Relaxed structures from a DFT study of B on Si's site next to N on C's site in SiC (P63mc)

They can include metastable forms and reference structures, such as a clean host or a free molecule. Learned potentials proposed many of the starting structures, and made any amorphous part.

A periodic cell (BC79NSi79), relaxed in HSE06:
160
Lattice="-6.1457 10.6446 0 7.6821 -2.6612 -10.0564 -12.2914 -5.3223 0" pbc="T T T"
Si 0.003 -5.324 -10.055
Si -3.073 0.002 -10.055
Si -4.576 2.68 -10.043
Si -1.57 2.678 -10.045
Si -3.074 5.285 -10.044
C -6.146 -5.323 -8.178
C -3.073 -5.321 -8.177
C -7.684 -2.658 -8.177
C -4.61 -2.661 -8.177
C -1.536 -2.66 -8.174
C 1.537 -2.663 -8.173
C 4.609 -2.663 -8.172
C -9.218 0.002 -8.173
C -6.142 0.004 -8.17
C -3.075 0 -8.167
C -0.002 0.002 -8.173
C 3.074 0 -8.172
C -10.753 2.66 -8.176
C -7.678 2.665 -8.171
C -4.608 2.663 -8.161
C -1.541 2.661 -8.163
C 1.531 2.663 -8.174
C -6.147 5.322 -8.167
C -3.075 5.321 -8.163
C -0.002 5.322 -8.17
Si -6.148 -3.548 -7.551
Si -4.61 -6.21 -7.55
Si -3.073 -3.547 -7.548
Si -0.001 -3.547 -7.541
Si -7.681 -0.885 -7.545
Si -4.61 -0.891 -7.538
Si -1.537 -0.887 -7.541
Si 1.536 -0.886 -7.544
Si 4.612 -0.886 -7.543
Si -9.217 1.776 -7.545
Si -6.146 1.775 -7.535
Si -3.075 1.771 -7.53
Si -0.002 1.775 -7.54
Si 3.071 1.776 -7.547
Si -7.687 4.439 -7.538
Si -4.613 4.437 -7.529
Si -1.538 4.436 -7.532
Si 1.536 4.437 -7.543
Si -3.072 7.097 -7.538
Si 0.001 7.097 -7.543
C -9.22 -3.546 -5.655
C -6.149 -3.547 -5.666
C -3.072 -3.546 -5.663
C -10.757 -0.886 -5.652
C -7.683 -0.886 -5.654
C -1.536 -0.886 -5.65
C 1.54 -0.884 -5.651
C -12.292 1.774 -5.653
C -9.219 1.775 -5.654
C -10.756 4.434 -5.665
C -6.145 7.099 -5.65
C -7.673 -6.204 -5.646
C -4.612 -0.897 -5.642
C -6.15 1.774 -5.642
C -3.078 1.769 -5.641
C -0.002 1.775 -5.649
C -7.692 4.441 -5.641
C -4.615 4.438 -5.64
C -1.54 4.435 -5.643
C -3.07 7.101 -5.646
Si -9.21 -5.319 -5.028
Si -6.131 -5.313 -5.029
Si -7.681 -2.66 -5.035
Si -4.611 -2.678 -5.027
Si -1.537 -2.661 -5.032
Si -9.219 0.001 -5.031
Si -6.146 -0.005 -5.023
Si -3.075 -0.009 -5.022
Si 0.003 0 -5.028
Si -13.821 2.668 -5.025
Si -10.755 2.663 -5.034
Si -7.688 2.665 -5.023
Si -4.613 2.661 -5.021
Si -1.539 2.658 -5.024
Si 1.537 2.662 -5.03
Si -9.235 5.332 -5.027
Si -6.155 5.326 -5.022
Si -3.075 5.326 -5.023
Si -0.001 5.323 -5.028
Si -4.607 7.987 -5.028
C -7.683 -2.66 -3.15
C -9.185 -5.316 -3.141
C -4.611 -2.802 -3.128
C -10.753 -2.661 -3.145
C -12.294 -0.001 -3.142
C -9.219 0 -3.145
C -6.14 -0.023 -3.137
C -3.084 -0.031 -3.137
C 0.01 -0.001 -3.143
C -13.806 2.687 -3.139
C -10.755 2.659 -3.149
C -7.7 2.677 -3.137
C -4.616 2.659 -3.137
C -1.542 2.652 -3.14
C -6.178 5.328 -3.136
C -3.078 5.33 -3.138
C -12.168 5.393 -3.13
C -9.342 5.391 -3.127
C -7.68 7.984 -3.147
C -4.604 7.988 -3.142
B -10.755 6.209 -2.865
Si -10.737 -4.435 -2.516
Si -7.622 -4.426 -2.523
Si -12.293 -1.779 -2.515
Si -9.214 -1.775 -2.517
Si -6.126 -1.826 -2.522
Si -3.094 -1.83 -2.521
Si -13.823 0.902 -2.514
Si -10.755 0.889 -2.517
Si -7.683 0.886 -2.515
Si -4.61 0.877 -2.513
Si -1.54 0.87 -2.514
Si -3.076 3.549 -2.513
Si -15.352 3.555 -2.515
Si -12.253 3.594 -2.522
Si -9.254 3.589 -2.521
Si -6.156 3.552 -2.513
Si -7.741 6.217 -2.521
Si -4.625 6.213 -2.514
Si -6.145 8.868 -2.516
C -10.741 -4.437 -0.625
C -12.291 -1.777 -0.625
C -9.213 -1.775 -0.625
C -6.131 -1.803 -0.624
C -13.825 0.899 -0.624
C -10.754 0.89 -0.624
C -7.681 0.887 -0.623
C -4.608 0.883 -0.622
C -1.538 0.874 -0.624
C -6.15 3.549 -0.622
C -15.359 3.551 -0.622
C -12.27 3.579 -0.624
C -9.237 3.574 -0.624
C -3.073 3.55 -0.623
C -13.79 6.213 -0.625
C -7.719 6.211 -0.624
C -4.622 6.211 -0.623
C -9.234 8.838 -0.624
C -6.147 8.867 -0.624
N -10.755 6.209 -0.461
Si -10.752 -2.662 -0.004
Si -12.292 0.001 -0.005
Si -9.218 0 -0.003
Si -6.14 -0.011 -0.003
Si -3.079 -0.016 -0.003
Si -13.817 2.676 -0.002
Si -7.689 2.67 -0.003
Si -4.611 2.66 -0.002
Si -1.539 2.656 -0.006
Si -15.345 5.325 -0.002
Si -6.164 5.324 -0.004
Si -3.077 5.328 -0.005
Si -7.685 7.981 0
Si -4.609 7.985 -0.002
Si -6.14 10.641 -0.004

A periodic cell (BC79NSi79), relaxed in DD-r2SCAN (15.1% exact exchange):
160
Lattice="-6.1389 10.6329 0 7.6736 -2.6582 -10.0476 -12.2778 -5.3164 0" pbc="T T T"
Si 0.003 -5.318 -10.045
Si -3.07 0.003 -10.044
Si -4.572 2.677 -10.032
Si -1.569 2.675 -10.033
Si -3.071 5.279 -10.033
Si -0.004 5.313 -10.046
C -6.14 -5.318 -8.17
C -3.07 -5.316 -8.169
C -7.676 -2.655 -8.169
C -4.605 -2.658 -8.169
C -1.534 -2.657 -8.166
C 1.535 -2.66 -8.164
C 4.603 -2.661 -8.164
C -9.208 0.001 -8.165
C -6.136 0.003 -8.162
C -3.071 -0.001 -8.159
C -0.003 0.001 -8.165
C 3.069 0 -8.164
C -10.742 2.657 -8.168
C -7.67 2.661 -8.162
C -4.604 2.659 -8.151
C -1.539 2.658 -8.154
C 1.529 2.66 -8.165
C -6.14 5.316 -8.159
C -3.072 5.316 -8.153
C -0.003 5.316 -8.162
Si -4.605 -6.203 -7.542
Si -6.142 -3.544 -7.544
Si -3.07 -3.544 -7.541
Si -0.001 -3.544 -7.533
Si -7.674 -0.884 -7.537
Si -4.606 -0.89 -7.531
Si -1.536 -0.886 -7.533
Si 1.534 -0.886 -7.536
Si 4.606 -0.885 -7.535
Si -9.207 1.774 -7.537
Si -6.14 1.773 -7.527
Si -3.072 1.769 -7.522
Si -0.003 1.772 -7.532
Si 3.067 1.774 -7.539
Si -7.678 4.433 -7.53
Si -4.608 4.432 -7.521
Si -1.536 4.43 -7.524
Si 1.533 4.431 -7.535
Si -3.07 7.089 -7.53
Si 0 7.088 -7.535
C -6.142 -3.543 -5.66
C -3.069 -3.543 -5.658
C -10.744 4.429 -5.659
C -7.666 -6.197 -5.641
C -9.21 -3.542 -5.649
C -10.745 -0.885 -5.645
C -7.675 -0.885 -5.648
C -4.607 -0.895 -5.637
C -1.535 -0.886 -5.644
C 1.538 -0.884 -5.645
C -12.279 1.772 -5.646
C -9.21 1.773 -5.647
C -6.144 1.771 -5.636
C -3.075 1.767 -5.634
C -0.002 1.772 -5.643
C -7.684 4.435 -5.636
C -4.611 4.432 -5.633
C -1.539 4.43 -5.637
C -6.139 7.091 -5.644
C -3.067 7.092 -5.64
Si -9.201 -5.313 -5.022
Si -6.125 -5.308 -5.026
Si -7.673 -2.658 -5.03
Si -4.606 -2.675 -5.024
Si -1.536 -2.658 -5.026
Si -9.209 0.001 -5.025
Si -6.14 -0.005 -5.018
Si -3.073 -0.009 -5.016
Si 0.002 0 -5.022
Si -13.807 2.665 -5.02
Si -10.744 2.66 -5.029
Si -7.68 2.662 -5.017
Si -4.609 2.657 -5.015
Si -1.538 2.655 -5.018
Si 1.534 2.659 -5.024
Si -9.224 5.325 -5.024
Si -6.148 5.32 -5.016
Si -3.072 5.32 -5.017
Si -0.001 5.317 -5.022
Si -4.603 7.978 -5.021
C -9.176 -5.311 -3.137
C -4.606 -2.796 -3.128
C -10.742 -2.659 -3.141
C -7.674 -2.657 -3.146
C -12.281 -0.001 -3.139
C -9.21 0 -3.141
C -6.134 -0.023 -3.133
C -3.081 -0.031 -3.133
C 0.009 -0.002 -3.139
C -1.541 2.649 -3.136
C -13.792 2.683 -3.135
C -10.744 2.656 -3.145
C -7.692 2.674 -3.133
C -4.611 2.656 -3.133
C -6.172 5.321 -3.133
C -3.075 5.324 -3.134
C -12.158 5.386 -3.129
C -9.329 5.384 -3.127
C -7.673 7.974 -3.143
C -4.6 7.979 -3.138
B -10.743 6.202 -2.871
Si -10.725 -4.431 -2.512
Si -7.614 -4.421 -2.519
Si -12.28 -1.777 -2.512
Si -9.204 -1.773 -2.514
Si -6.12 -1.824 -2.518
Si -3.091 -1.828 -2.517
Si -13.808 0.901 -2.511
Si -10.743 0.888 -2.513
Si -7.675 0.885 -2.511
Si -4.606 0.875 -2.51
Si -1.539 0.869 -2.511
Si -6.15 3.547 -2.509
Si -3.073 3.545 -2.509
Si -15.336 3.551 -2.511
Si -12.24 3.59 -2.518
Si -9.244 3.585 -2.518
Si -7.732 6.211 -2.517
Si -4.621 6.206 -2.51
Si -6.139 8.858 -2.512
C -10.73 -4.432 -0.623
C -12.278 -1.775 -0.623
C -9.203 -1.773 -0.623
C -6.124 -1.802 -0.622
C -13.81 0.897 -0.622
C -10.743 0.889 -0.623
C -7.673 0.886 -0.622
C -4.604 0.881 -0.621
C -1.537 0.873 -0.622
C -15.342 3.547 -0.621
C -6.144 3.545 -0.62
C -3.071 3.546 -0.622
C -12.257 3.575 -0.622
C -9.227 3.57 -0.621
C -13.775 6.205 -0.623
C -7.711 6.203 -0.622
C -4.617 6.204 -0.622
C -9.225 8.827 -0.622
C -6.142 8.857 -0.622
N -10.744 6.202 -0.448
Si -10.74 -2.659 -0.003
Si -12.279 0.001 -0.003
Si -9.208 0 -0.001
Si -6.134 -0.011 -0.002
Si -3.076 -0.016 -0.002
Si -13.803 2.673 0
Si -7.681 2.667 -0.002
Si -4.607 2.657 0
Si -1.538 2.653 -0.004
Si -15.329 5.318 -0.001
Si -6.157 5.317 -0.002
Si -3.074 5.322 -0.004
Si -4.604 7.976 -0.001
Si -6.134 10.629 -0.003
